Computed values

RPBE ΔSCF on r²SCAN+rVV10 geometries gives a surface Ni atom (bonded to 9 Ni, and to N of the adsorbate; 0.1 Å above the adsorbate-free surface's top heavy atom; one of 3 alike) beside the adsorbed product of the step Ti(NMe2)4 → Ti(NMe2)3* + NMe2* on pristine Ni(111) (coverage 1.20 per nm²) (remark: its lab check passed, but had no case like this; the product may have lower forms; about the mean of a spin-split line) a core-level Ni 2p3/2 binding-energy shift (relative to the substrate's own line) of 0.06 eV.
RPBE ΔSCF on r²SCAN+rVV10 geometries predicts that a surface Ni atom (bonded to 4 Si, and to Br and Ti of the adsorbate; 0.3 Å above the adsorbate-free surface's top heavy atom; one of 2 alike) beside reacted TiBr4 (split into Br3Ti (on Ni and Si) and Br (on Si)) on bare NiSi(010), in the setting Pnma, whose b is the shortest axis (coverage 0.89 per nm²) (remark: its lab check passed, but had no case like this; the thin slab distorts; the surface is metastable, as it has a lower form; other products may be lower) has a core-level Ni 2p3/2 binding-energy shift (relative to the substrate's own line) of -0.93 eV.